excess fluorine atom in a-Ta₂N, in one cell, at the highest saddle of the easiest endless path, with nearby atoms Ta 2.03, Ta 2.08, Ta 2.27, N 2.31 Å away; r²SCAN (remark: a learned potential made the glass); imaginary vibrational frequency of F in the fixed host (lowest of three modes) 145 cm⁻¹; vibrational frequency of F in the fixed host (middle of three modes) 308 cm⁻¹; vibrational frequency of F in the fixed host (highest of three modes) 620 cm⁻¹
an extra F atom in amorphous Ru50Ta50, in one cell, at the highest saddle of the easiest endless path, with nearby atoms Ta 2.08, Ta 2.08, Ta 2.17, Ta 2.57, Ta 2.63 Å away; r²SCAN (remark: a learned potential made the glass); imaginary vibrational frequency of F in the fixed host (lowest of three modes) 108 cm⁻¹; vibrational frequency of F in the fixed host (middle of three modes) 317 cm⁻¹; vibrational frequency of F in the fixed host (highest of three modes) 540 cm⁻¹
excess fluorine atom in a-Ti₃₅Al₁₅N₅₀, in one cell, at the highest saddle of the easiest endless path, with nearby atoms Ti 2.00, Al 2.27, N 2.28 Å away; r²SCAN (remark: a learned potential made the glass); imaginary vibrational frequency of F in the fixed host (lowest of three modes) 82 cm⁻¹; vibrational frequency of F in the fixed host (middle of three modes) 303 cm⁻¹; vibrational frequency of F in the fixed host (highest of three modes) 427 cm⁻¹